- diamond cubic Si [Fd-3m], Ta at a substitutional site, charge -1, spin 1, about Td symmetry, nucleus: Si with 4 Si at 2.34 to 2.36 Å, 3.89 Å from the atom with the most spin, mean of 12 alike: DFT-HSE06 (remark: the isotropic part lacks core polarization) isotropic ²⁹Si hyperfine coupling a -26.1 MHz, axial ²⁹Si hyperfine coupling b (A∥ = a + 2b) -0.70 MHz